First-principles data

crystal & space group & case & method & remark & result \\
\hline
reaction Ru(C2H5)Cp(CO)2* → Ru(CH3CH)Cp(CO)2* + H* on Ru(10-15) precovered with 8.9 O per nm² & - & surface cell area 1.69 nm² & r2SCAN+rVV10//rev-vdW-DF2 & the same calculation in rev-vdW-DF2 missed its lab check on clean surfaces' barriers; the layer has a lower arrangement that the search missed; the layer rearranges into a higher form than its reference, and a lower one may exist; the search may have missed a lower arrangement of the layer; any barrier to entering the layer is left out & energy of the activated complex relative to the reactant in the gas phase -1.20 eV \\
reaction 2 NiCp(NO)(g) + 3/2 [AlCl3]2(g) + 15/2 H2(g) → Ni2Al3(s) + 2 CpH(g) + N2(g) + 9 HCl(g) + 2 H2O(g) & - & - & rev-vdW-DF2 & this method missed its lab check, putting depositions too far uphill & reaction energy from total electronic energies 3.08 eV; reaction Gibbs energy at 200 °C with all gaseous species at partial pressures of 1 bar 1.02 eV; reaction Gibbs energy at 300 °C with all gaseous species at partial pressures of 1 bar 0.51 eV; reaction Gibbs energy at 400 °C with all gaseous species at partial pressures of 1 bar 0.02 eV \\
OH-terminated α-cristobalite SiO₂(101) bearing 4.9 single Si–OH groups per square nanometer & - & O atom (in C4H11O2Si; bonded to C and Si; accepting an H bond from O; one of 2 alike) of the adsorbed product of the step O-Si(OEt)3* → O-SiH(OEt)2* + MeCH=O (earlier: Si(OEt)4 binds at O-H and loses OEt as EtOH), adsorbed at an areal density of 0.61/nm² & HSE06 ΔSCF on r2SCAN+rVV10 geometries & not checked against measurements; the product may have lower forms & shift in oxygen 1s binding energy from that of oxygen bonded to carbon and silicon in tetraethoxysilane vapour 0.72 eV \\
clean rhodium (111) surface & - & ordered monolayer of the amine C18H39N (R-NH2 → RNH2*, R = octadecyl), molecules packed at 5.36 per nm², 1 to a cell & r2SCAN+rVV10 on rev-vdW-DF2 geometries & not checked against measurements & energy of reaction per attached molecule starting from the unfunctionalised substrate and the gas (negative if downhill) -2.46 eV; bare-substrate work function 5.25 eV \\
otherwise bare GaAs(110) & - & reaction H* + H* → H2(g) (recombinative desorption) at two top atoms that face each other across a trough (Ga-H and As-H), 1.35 nm² surface cell & transition-state theory on HSE06-D3(BJ)//r2SCAN+rVV10 & r2SCAN+rVV10 missed its lab check on barriers & common logarithm of the reaction rate constant over the barrier (s⁻¹) at T = 400 °C 8.0; common logarithm of the reaction rate constant over the barrier (s⁻¹) at T = 550 °C 8.9; common logarithm of the reaction rate constant over the barrier (s⁻¹) at T = 700 °C 9.6 \\
amorphous oxide of Ga and Zn in the atomic ratio 1:2 & - & Zn atom (bonded to 4 O; 3.36 Å from the defect) at an O vacancy (charge 0; the missing O was bonded to 2 Ga and 1 Zn; nearest metals Zn at 1.5 Å, Ga at 1.9 Å, Ga at 2.4 Å, Zn at 3.2 Å and Zn at 3.4 Å) & HSE06 on r2SCAN geometries & such values missed their lab check; a learned potential made the glass & electric quadrupole interaction constant C_Q(⁶⁷Zn) 19.9 MHz \\
h-BN & - & defect pair of a Be-for-B substitution and a Si-for-B substitution, at the measured lattice, charge -1, spin 1/2, about C1 symmetry, nucleus: N with 3 B at 1.44 to 1.45 Å, 3.17 Å from the atom with the most spin & HSE & this charge is never the stable one & isotropic part of the nitrogen-14 hyperfine tensor 13.1 MHz; axial part b of the ¹⁴N hyperfine interaction (A∥ = a_iso + 2b) 2.58 MHz; ¹⁴N nuclear quadrupole coupling constant -0.20 MHz; quadrupole asymmetry parameter 0.06; atomic spin population (Voronoi partitioning) 0.064 electrons; s contribution to the site's PAW-sphere spin magnetisation 0.005 electrons \\
HfO2 & Pca21 & Sr on Hf's site next to interstitial H, charge 0, spin 1/2, about C1 symmetry, nucleus: O with 1 O at 2.06 Å and 4 Hf at 2.18 to 2.32 Å, 2.06 Å from the atom with the most spin & HSE & this charge is never the stable one; the electron may be partly the host's own & p-projected spin magnetization within the atom's PAW sphere 0.310 electrons \\
GaN & - & defect pair of a Mn-for-Ga substitution and a Sc-for-Ga substitution, charge -1, spin 5/2, about Cs symmetry, nucleus: Mn with 4 N at 2.06 to 2.08 Å, part of the defect and with the most spin & r2SCAN on HSE06 geometries & transition-metal guests' couplings missed their lab check; the orbital term is left out, and may be large & isotropic ⁵⁵Mn HFC a_iso -73.8 MHz; uniaxial hyperfine parameter b of manganese-55 (defined by A∥ = a + 2b) -0.51 MHz \\
zinc-blende SiGe & F-43m & interstitial Zn, an ordered alloy, charge +1, spin 1/2, about Td symmetry, nucleus: Ge with 4 Si at 2.40 Å, 4.81 Å from the atom with the most spin, mean of 4 alike & PBEsol on HSE06 geometries & another electronic state than HSE06's; not a gapped ground state in this method & atomic spin population (Voronoi partitioning) 0.004 electrons \\
Si(100)-2×1 fully covered by Cl-Si-Si-Cl dimers & - & one impact of a neutral 25 eV F atom, normal incidence, aim point 0.1 Å from the highest-lying Si, line–atom distances 0.75 Å (Cl, 1.9 Å above top) and 0.10 Å (Si, at top), 0 K slab & r2SCAN+rVV10 on r2SCAN geometries & not checked against measurements; one trajectory, not a mean & net energy change after the F impact: relaxed slab with the F plus whatever left it at rest, minus pristine slab plus free F 1.21 eV \\
monoclinic ZrO₂ & P2₁/c & Ru-for-Zr substitution, charge +1, spin 3/2, about C1 symmetry, nucleus: Zr with 7 O at 2.04 to 2.25 Å, 3.2 Å from the atom with the most spin & r2SCAN on HSE06 geometries & hardly checked against measurements for such a metal; the isotropic part is numerically unsure by about 3 MHz; the isotropic part lacks core polarization; in a test radical the isotropic part was over 25% off the all-electron value & isotropic component of the ⁹¹Zr hyperfine tensor -6.72 MHz \\
(Na, In)-codoped w-ZnO with Na on 16.7% and In on 16.7% of cation sites & - & zero pressure, single Zn₃₂Na₈In₈O₄₈ SQS realization, uniform (no nucleation or domain walls) switching through the layered hexagonal structure & r2SCAN+rVV10 & not checked against measurements & ferroelectric switching barrier 27.6 meV per formula unit; relative energy of the reversed state (initial state = 0, dopants not redistributed) -6.2 meV per formula unit; switched charge density along c divided by two (Ps) 74.3 μC/cm2 \\
amorphous multicomponent oxide with In, Ga and Zn cations in a mole ratio of 2:1:2 & - & O atom (bonded to 2 In and 1 Ga; 3.02 Å from the defect) at an O vacancy holding one H (charge -1; as H on metal; the missing O was bonded to 1 In, 1 Ga and 1 Zn; nearest metals Ga at 1.8 Å, Zn at 1.9 Å, Zn at 2.5 Å, In at 2.7 Å and Ga at 3.6 Å) & r²SCAN & not checked against measurements; a learned potential made the glass; it may ionize in a larger cell; metals trap two of the electrons, and in HSE06 such forms are almost never as stable as charge +1; without the cell's charged background, about 0.2 eV higher per unit of positive charge; with the core hole its sign may differ & ΔEB(O 1s, initial state) with respect to the pristine-film O average 0.08 eV; initial-state contribution to the O 1s binding energy shift, referenced to the same atom with no defect present -0.44 eV \\
amorphous multicomponent oxide with In, Ga and Zn cations in a mole ratio of 3:1:1 & - & O atom (bonded to 2 In and 2 Zn; 2.86 Å from the defect) at an O vacancy with one H 3.6 Å away (charge -1; as H on metal; the missing O was bonded to 2 In and 1 Zn; the metals nearest to the vacant site are In at 1.6 Å, In at 2.1 Å, In at 2.2 Å, Zn at 2.6 Å and Zn at 3.1 Å) & r²SCAN & not checked against measurements; a learned potential made the glass; it may ionize in a larger cell; metals trap two of the electrons, and in HSE06 such forms are almost never as stable as charge +1; without the cell's charged background, about 0.2 eV higher per unit of positive charge; with the core hole its sign may differ & ΔEB(O 1s, initial state) with respect to the pristine-film O average 0.63 eV; initial-state contribution to the O 1s binding energy shift, referenced to the same atom with no defect present 0.10 eV \\
gas-phase dissociative ionization e⁻ + HfCl3(OEt) → HfCl2(OEt) + Cl⁺ + 2 e⁻ & - & - & CCSD(T)//ωB97X-D3(BJ) & not checked against measurements & reaction threshold energy from thermochemistry at 0 K 18.18 eV \\
Hf₂Si₂O₅N₂ in the amorphous state & - & reaction Hf-O + HBr → Hf-Br + H-O of one molecule with one Hf-O bond, one 2.01 Å Hf–O linkage selected for low TS energy, attack at the Hf center bearing 5 O and 1 N, leaving O carrying 1 Si and 2 Hf at 94° and 162° to the linkage & PBE0-D3(BJ) on r2SCAN+rVV10 geometries & the same calculation in r2SCAN+rVV10 missed its lab check on reaction energies; a learned potential made the glass; other bonds change too; the search is unsure in glasses with a metal; the molecule falls apart with no barrier & ΔEr with respect to the isolated gas molecule and the empty glass host (exothermic if < 0) -0.08 eV \\
subsurface interstitial F under the Sc-terminated ScSi(010) surface & - & axes c < a < b, 1.7 F atoms/nm², most stable site 2.15 to 4.3 Å deep & BEEF-vdW on rescaled rev-vdW-DF2 geometries & the same calculation in rev-vdW-DF2 missed its lab check on pure metals & ΔE_abs = E(host + F) + ½ E(H₂, gas) − E(host) − E(HF, gas) -0.48 eV; energy difference ΔE with respect to F at the surface adsorption site 1.82 eV \\
protolytic elimination of CH₃OH from Hf(CH₃O)₄ + HI to form Hf(CH₃O)₃I in the gas phase & - & - & ωB97M-V//ωB97X-D3(BJ) & this method missed its lab check on transition metals' reaction enthalpies & molar reaction enthalpy ΔrH at T = 298 K -25.1 kJ/mol; Gibbs free energy change for the reaction at 100 °C and 1 bar -30.5 kJ/mol; Gibbs free energy change for the reaction at 200 °C and 1 bar -32.9 kJ/mol; Gibbs free energy change for the reaction at 300 °C and 1 bar -35.2 kJ/mol; Gibbs free energy change for the reaction at 400 °C and 1 bar -37.6 kJ/mol \\
C dangling bond (backed by three C, a C on a Si site of the top layer) with added NH2 near the interface of SiO2 on the polar faces of 4H-SiC (model 4) & - & 1.1 Å into the 4H-SiC from its (0001) silicon-face interface with SiO₂ (interface 1) & HSE & one site in one model; the defect moves or rebonds away from this site; its depth differs with its charge & net spin moment, q = +1 1 μ_B; Hirshfeld spin on the main spin-bearing atom, C, q = +1 0.57 μ_B \\
gaseous SeCl & - & name: selenium monochloride & binary-encounter-Bethe (BEB) theory on G0W0 levels//ωB97X-D3(BJ) & not checked against measurements & k_ion (Maxwellian electrons, kBT = 2 eV) 3.1e-16 m³/s; k_ion (Maxwellian electrons, kBT = 3 eV) 2.3e-15 m³/s; k_ion (Maxwellian electrons, kBT = 5 eV) 1.4e-14 m³/s; k_ion (Maxwellian electrons, kBT = 10 eV) 6.3e-14 m³/s \\
aqueous reaction of water with the HfO₂ model cluster Hf(OH)F₂-OHf(OH)₃ that breaks the Hf–O bond & - & hydrolysis in pure water, 3 additional explicit water molecules & LC-ωPBE-D3(BJ)/SMD//B3LYP-D4 & this method missed its lab check; includes the metal's uptake of water; the metal may hold too few waters; forms with a further bridge, which can be much lower, were left out & Gibbs free energy of association of the separated reactants into the reactant complex at 25 °C -130.1 kJ/mol; Gibbs free energy of activation for Hf–O bond cleavage at 25 °C relative to the separated reactants -68.0 kJ/mol; ΔG of the product complex vs. separated reactants (25 °C) -87.9 kJ/mol \\
silicon nitride wet-etch step in which H2O cleaves the Si-N bond of the model cluster SiF₃-N(SiH₃)₂ in aqueous solution & - & microsolvated by 4 additional waters, in pure water, associative channel, not the lowest located & r2SCAN-D4/SMD//B3LYP-D4 & this method missed its lab check; ωB97M-V's Si-N barriers are far below those from measured etch rates & Gibbs free energy barrier at 25 °C (largest rise from the reactants or any preceding minimum) 33.4 kJ/mol \\
Cd substituting for Ti at the (11-21)[1-100] symmetric tilt grain boundary in hcp Ti & - & 0 K tensile test normal to the grain boundary with no lateral cell relaxation, one Cd atom for every 0.25 nm² of boundary, 36-site bicrystal model measuring 5.1 Å in its narrowest direction with a boundary every 13 Å & GGA-PBEsol & not checked against measurements; a lower structure of the boundary may exist; the cell's two boundaries interact; the boundary hardly binds this guest, so it's unlikely to reach this coverage & relative change in theoretical tensile strength from the clean GB -14.9 % \\
orthorhombic Ni₂Si & Pnma & Co impurity, chemical potentials bounded by the elemental phases or spontaneous vacancy formation, competing compounds not considered & r²SCAN & this method missed its lab check & Q (V_Ni mechanism, equilibrium, Ni-rich, from the most stable site) 2.54 eV; activation energy for Ni-vacancy-mediated diffusion at equilibrium under Si-rich conditions, referenced to the most stable site 1.63 eV \\
beta-Si₃N₄ & P6₃/m & defect pair of a Hf-for-Si substitution and a Hf-for-Si substitution, charge -1, spin 1/2, about C1 symmetry, nucleus: Si with 4 N at 1.66 to 1.74 Å, 3.06 Å from the atom with the most spin & DD-PBE0 on HSE06 geometries & - & atomic spin population (Voronoi partitioning) 0.010 electrons \\
the reaction Mo(N(CH3)2)3(NH3)* → Mo(N(CH3)2)3(NH2)* + H* on Mo/N-terminated β-Mo2N(001) & - & - & harmonic transition-state theory on r2SCAN+rVV10//rev-vdW-DF2 & the same calculation in rev-vdW-DF2 missed its lab check on barriers; may include the slab's own magnetism; the barrier may be too low, as DFT didn't follow the whole path & base-10 logarithm of the forward reaction rate constant in s⁻¹ at 200 °C 4.2; base-10 logarithm of the forward reaction rate constant in s⁻¹ at 300 °C 5.6; base-10 logarithm of the forward reaction rate constant in s⁻¹ at 400 °C 6.5; log10(k_rev/s⁻¹) at 300 °C, per site at unit coverages -3.5 \\
amorphous multicomponent oxide with In, Ga and Zn cations in a mole ratio of 1:3:6 & - & O atom (bonded to 1 Ga and 3 Zn; 3.50 Å from the defect) at interstitial H (charge +1; as a hydroxyl; nearest metals Zn at 2.5 Å, Ga at 2.7 Å, In at 2.8 Å, Zn at 3.0 Å and Zn at 3.1 Å) & LAK on r2SCAN geometries & such values missed their lab check; a learned potential made the glass & ¹⁷O quadrupole coupling constant (C_Q) -1.85 MHz \\
HfZrO4 & P-1 & Ag on Hf's site, an ordered alloy & DD-RSH-CAM & - & photoluminescence linewidth at room temperature for recombination of a valence-band hole with the defect in charge state -3 0.69 eV \\
near-surface diffusion of atomic H into the Mo(111) slab & - & H overlayer of areal density 15.5 nm⁻² (8 atoms per cell), most weakly held atom penetrating from its optimal site on the surface to its optimal site no more than 2.15 Å beneath it, remainder left adsorbed & r2SCAN+rVV10 on rescaled rev-vdW-DF2 geometries & not checked against measurements; a lower route may have been missed & overall ΔE‡ (no ZPE correction) 0.93 eV \\
low-density a-InGaZnO₄ (ρ = 5.24 g/cm³) & - & Ga atom (neighbours O at 1.82, 1.83 and 1.85 Å; H at 1.59 Å; nearest metal Zn at 2.86 Å; 1.59 Å from the defect) at an O vacancy with one H 2.5 Å away (charge -1; as H on metal; the missing O was bonded to 1 In and 2 Zn; the metals nearest to the vacant site are Zn at 1.2 Å, In at 1.9 Å, Zn at 2.8 Å, Ga at 3.1 Å and Ga at 3.4 Å) & r2SCAN ΔSCF & not checked against measurements; a learned potential made the glass; metals trap two of the electrons, and in HSE06 such forms are almost never as stable as charge +1; without the cell's charged background, about 0.2 eV higher per unit of positive charge & Ga 2p core-level binding energy shift relative to the Ga average in the defect-free film -0.25 eV \\
amorphous oxide of In and Ga in the atomic ratio 3:1 & - & In atom (bonded to 5 O; 3.83 Å from the defect) at an O vacancy (charge +2; the missing O was bonded to 3 In and 1 Ga; nearest metals Ga at 2.0 Å, In at 2.3 Å, In at 2.7 Å, In at 2.8 Å and In at 3.1 Å) & r²SCAN & such values missed their lab check, which had only other elements; a learned potential made the glass & C_Q (e²qQ/h) of ¹¹⁵In -269 MHz; η (EFG) 0.66 \\